Simulation summary

[DFT (r2SCAN)] non-crystalline In–Ga–Zn oxide with [In]:[Ga]:[Zn] = 2:3:1, In atom (bonded to 6 O at 2.07 to 2.43 Å), defect-free, quenched sample 6 (remark: such values missed their lab check, which had only other elements; a learned potential made the glass): quadrupole coupling C_Q of ¹¹⁵In = -305 MHz, field-gradient asymmetry η = 0.24